With r2SCAN+rVV10, we obtain for SnBr₂ [Pnma] a total magnetic moment per atom of 0.00 μB per atom.
Calculations on Cr₄As₂O₉ [P321] with r2SCAN+rVV10 yield a total magnetic moment per atom of 0.00 μB per atom.
Calculations on Cs2Cr3ThO12 [R32] with r²SCAN yield a total magnetic moment per atom of 0.00 μB per atom.
Calculations on Ba₂BeB₆O₁₂ [R3m] with r²SCAN yield a total magnetic moment per atom of 0.00 μB per atom.
Calculations on Cs₂AgYI₆ [Fm3̄m] with r²SCAN yield a total magnetic moment per atom of 0.00 μB per atom.
Calculations on rhombohedral YOF with r²SCAN yield a total magnetic moment per atom of 0.00 μB per atom.
Calculations on KCo2Se2 [Pnma] with r2SCAN+rVV10 yield a total magnetic moment per atom of 0.05 μB per atom.
Calculations on NaBiF4 [P3] with r2SCAN+rVV10 yield a total magnetic moment per atom of 0.00 μB per atom.
With r²SCAN, we obtain for Mn4CuGe3O [P6322] a total magnetic moment per atom of 0.95 μB per atom.
Calculations on Gd₂Lu₃Pb₃ [P6₃/mcm] with r²SCAN yield a total magnetic moment per atom of 0.00 μB per atom.
With r²SCAN, we obtain for NaMgN [P-421m] a total magnetic moment per atom of 0.00 μB per atom.
Calculations on NbNS [Pmmn] with r²SCAN yield a total magnetic moment per atom of 0.00 μB per atom.
With r2SCAN+U, we obtain for Cs2CaCoO4 [P21/m] a total magnetic moment per atom of 0.00 μB per atom.
With PBEsol, we obtain for PtGaAl [F4̄3m] a total magnetic moment per atom of 0.00 μB per atom.
Calculations on CePt₃Si [P4mm] with r²SCAN yield a total magnetic moment per atom of 0.21 μB per atom.
Calculations on BiFeO₃ [P4mm] with r²SCAN yield a total magnetic moment per atom of 0.00 μB per atom. When BiFeO3 (perovskite) is measured, the saturation moment per atom is 0.01 μB (in a saturating field, 5 K, weak ferromagnetism of canted antiferromagnet, epitaxial film, SQUID magnetometry).
Calculations on EuLuCuSe₃ [Cmcm] with r2SCAN+rVV10 (remark: the magnetic order is undecided) yield a total magnetic moment per atom of 1.17 μB per atom.
Calculations on KCu₂TaS₄ [Ama2] with PBE yield a total magnetic moment per atom of 0.00 μB per atom.
Calculations on Ra₂BaMoO₆ [I4/m] with r²SCAN yield a total magnetic moment per atom of 0.00 μB per atom.
Calculations on ZrMn₆P₄ [P6̄m2] with PBE yield a total magnetic moment per atom of 0.66 μB per atom.
Calculations on Nd3Pt3Sb4 [I-43d] with r2SCAN+rVV10 (remark: 4f moments left out) yield a total magnetic moment per atom of 0.00 μB per atom.
Calculations on P2O5 [I213] with r²SCAN yield a total magnetic moment per atom of 0.00 μB per atom.
Calculations on LiCuBeGe [F4̄3m] with r²SCAN yield a total magnetic moment per atom of 0.00 μB per atom.
With r²SCAN, we obtain for Tc₅Si₃ [I4/mcm] a total magnetic moment per atom of 0.00 μB per atom.